Computed values

r²SCAN gives hcp Fe (P63/mmc) an electric field gradient (EFG) Vzz at iron nuclei of 0.14 ×10²¹ V/m² and a ηQ(Fe) of 0.00.
HSE predicts that FeNi2Zn (Pmmm) has a calculated band gap of 0.00 eV.
HSE06+SOC gives CuIn2AsSe2 (I-4m2) a largest eigenvalue of the hole effective mass tensor of 0.69 m_e, a valence band DOS mass of 0.83 m_e and an effective DOS Nv (T = 300 K) of 1.9e+19 cm⁻³.
r²SCAN+rVV10 predicts that Na2HgOCl2 (Cmcm) has an effective mass of electrons along the crystallographic c axis of 0.58 m_e, an electron effective mass along the b axis of 0.73 m_e and an electron effective mass along a of 0.94 m_e.
r²SCAN+rVV10 predicts that Cu2InGeTe4 (I-42m) has a cell volume per atom of 29.3 Å3/atom.
r²SCAN predicts that Ba2Ir3InSn4 (P-4m2) has an ε′(633 nm) of -6.9 and an imaginary part of the dielectric function at 633 nm of 16.
r²SCAN predicts that K2TaF8 (P-1) has a cell volume per atom of 19.1 Å3/atom.
r²SCAN gives Ni5Zn2AlB2 (P4/mbm) an ε″ (interband, 0.5 eV) of 75, an ε″ (interband, 0.75 eV) of 55, an ε″ (interband, 1 eV) of 46, an ε″ (interband, 1.25 eV) of 32, an ε″ (interband, 1.5 eV) of 19 and an ε″ (interband, 2 eV) of 12.